TASK on r²SCAN+rVV10 geometries predicts that an orthorhombic (Pca2_1) Hf₀.₅Zr₀.₅O₂(001) ferroelectric capacitor with W(110) electrodes at zero bias (8 cation planes thick, ordered alloy, bcc W strained to fit the film, abrupt single-domain model, polarization counted from cubic fluorite, with 1 O added for each outermost cation at its top interface, polarized away from the top interface) (remark: not checked against measurements) has an electric field in the film perpendicular to the interfaces (positive in the polarisation direction) of -0.4 MV/cm.